Calculated properties

Formula  Space group  Case  Functional  Ionisation energy by HSE06 [eV]  Electron affinity by HSE06 at the most stable face [eV]
monoclinic InSbO₄  P2/c, #13  (0 1 0) surface plane  HSE06, with the vacuum from r2SCAN+rVV10  8.50  5.83